Calculated properties

* tetragonal PdIrY2C (P4/mmm): r2SCAN mean Bader basin volume (Y) 15.0 Å³, mean Bader basin volume (Ir) 24.5 Å³, mean Bader basin volume (Pd) 28.4 Å³, mean Bader basin volume (C) 11.6 Å³